crystal; space group; system; method; remark; result
zinc blende Zn0.67Mg0.33O with S on 4.17% of the anion sites; -; stress-free, one quasi-random Zn32Mg16O46S2 cell; HSE06 on r2SCAN+rVV10 geometries; not checked against measurements; energy relative to the wurtzite phase 30.0 meV per formula unit
IrF on Al/Ir-terminated IrAl(110) at an initial Al adatom coverage of 15.6 × 10¹⁴ cm⁻²; -; cell cross-section 1.02 nm^2; optB88-vdW//rev-vdW-DF2; the same calculation in rev-vdW-DF2 missed its lab check on clean surfaces; "formation energy (against Ir(s), HF(g) and H2(g)) -1.03 eV; change in adsorption energy from the clean surface (positive if weaker) -1.73 eV"
α-cristobalite SiO2(101) at a hydroxyl coverage of 4.9 nm⁻² (one OH per silanol Si); -; "reaction O-W(NtBu)2(NMe2)* + NH2 → O-W(NtBu)2(NMeCH2)* + NH3 (hydrogen abstraction by a radical; following O-H* + W(NtBu)2(NMe2)2 → O-W(NtBu)2(NMe2)* + HNMe2; the grafted W is bonded to one O of the surface), slab area 1.63 nm² per cell"; r2SCAN+rVV10; -; "calculated gap of the thin slab with its surface states (before the step) 4.19 eV; calculated gap of the thin slab with its surface states (at the transition state) 1.76 eV; calculated gap of the thin slab with its surface states (after the step, with any gaseous product gone) 1.54 eV"
4H-SiC; P63mc; vacancy of Si next to interstitial O, on the hexagonal site of Si, net spin 0 μB at charge 0 and 1 μB at charge -1; HISS; "the same atoms are lower as another defect; the spin is unsure; may be a broken-symmetry spin state; this method missed its lab check"; "transition level above valence band (0/-1) 2.44 eV; transition level below conduction band (0/-1) 1.24 eV"
(NH2 + H)/AlN(10-10) (1 NH2 per top Al site, 1 H per top N site); -; etch step *NH + HF(g) → F (held as an anion, near the surface but with no covalent bond to it) + *NH-H (HF splitting its H-F bond), supercell cross-section 0.93 nm²; RPBE//r2SCAN+rVV10; "not checked against measurements; other bonds change too"; reaction energy (from the separated reactants to the product) -0.68 eV
reaction CoCp(CO)2* + H* → Co(CO)2* + CpH* on Si-terminated CoSi2(111) precovered with 8.1 H per nm²; -; cell cross-section 1.49 nm^2; harmonic transition-state theory on r2SCAN+rVV10//rev-vdW-DF2; "the same calculation in rev-vdW-DF2 missed its lab check on clean surfaces' barriers; the layer has a lower arrangement that the search missed; the saddle has no imaginary mode on a rigid slab; a lower path, on which other bonds change too, may exist; the barrier may be too low, as DFT didn't follow the whole path; a lower path may have been missed; DFT didn't follow the whole path; may be too fast, as any rise to the separated fragments isn't counted"; "log10 of the forward rate constant in s⁻¹ (200 °C, per site at unit coverages) -15.5; log10 of the forward rate constant in s⁻¹ (300 °C, per site at unit coverages) -10.6; log10 of the forward rate constant in s⁻¹ (400 °C, per site at unit coverages) -7.2"
monoclinic HfO2; P21/c; Tc on Hf's site, charge 0, spin 3/2, about C1 symmetry, nucleus: O with 1 Tc at 1.97 Å and 2 Hf at 2.08 to 2.09 Å, 1.97 Å from the atom with the most spin; HSE06; -; "isotropic ¹⁷O hyperfine coupling a -1.11 MHz; axial ¹⁷O hyperfine coupling b (A∥ = a + 2b) 2.96 MHz; quadrupole coupling eQVzz/h of ¹⁷O -3.18 MHz; field-gradient asymmetry η 0.63; net spin on the atom (in its Voronoi cell) 0.073 electrons; net p spin on the atom (in its PAW sphere) 0.034 electrons"
W diffusion along the Σ5 (001) twist grain boundary in fcc Rh; -; -; r2SCAN; this method missed its lab check; "energy of the substitutional W above the most stable state of W there 0.00 eV; energy of the pair of substitutional W and a vacancy on Rh sites above the most stable state of W there 1.34 eV; energy of the W interstitial or interstitialcy above the most stable state of W there 1.79 eV"
ZrSi2; Cmcm; vacancy-mediated Ta diffusion, substitutional on the Zr site, bound to V_Zr, lattice parameters c < a < b; PBEsol on r2SCAN geometries; "not checked against measurements; activation energies built on it missed their lab check"; "migration barrier (within the (010) plane) 5.54 eV; upper bound on the migration barrier (in all three dimensions) 6.10 eV; top of the highest hop in which the guest moves (above the lowest guest-vacancy pair) 5.62 eV"
O_i in a-In-Ga-Zn-O (In:Ga:Zn = 4:1:1); -; at a site where it rests at charge 0 as a peroxide ion, with O bonded to Zn at 2.08 Å, In at 2.16 Å, and O bonded to In at 2.18 Å, In at 2.31 Å, Zn at 2.36 Å; HSE06 (relaxed in HSE06); "a learned potential made the glass; not checked against measurements, and a related check on crystals missed; one site in one model"; "transition level below conduction band (-1/-2) 1.10 eV; transition level above valence band (-1/-2) 1.17 eV"
amorphous 3:1:1 indium-gallium-zinc oxide; -; "O atom (bonded to 2 In and 2 Zn; to 2 In and 1 Zn without the defect; 2.62 Å from the defect) at an O vacancy holding one H (charge -1; as H on metal; the missing O was bonded to 2 In and 2 Zn; nearest metals Zn at 1.7 Å, In at 1.9 Å, Zn at 2.2 Å, In at 2.4 Å and Zn at 3.3 Å)"; r2SCAN; "such values missed their lab check; a learned potential made the glass; it may ionize in a larger cell; metals trap two of the electrons, and in HSE06 such forms are almost never as stable as charge +1"; "quadrupole coupling C_Q of ¹⁷O 3.16 MHz; field-gradient asymmetry η 0.65"
reaction SiH3Cl* → SiH2Cl* + H* on Si-terminated tetragonal MoSi2(112) precovered with 3.6 (Cp) per nm²; -; cell cross-section 1.65 nm^2; optB88-vdW//rev-vdW-DF2; "the same calculation in rev-vdW-DF2 missed its lab check on clean surfaces' barriers; the layer rearranges into a higher form than its reference, and a lower one may exist; the search may have missed a lower arrangement of the layer"; "activation barrier from the adsorbed reactant 0.97 eV; reverse activation barrier from the separately adsorbed products 0.90 eV; energy of the transition state relative to the gas-phase reactant 0.57 eV"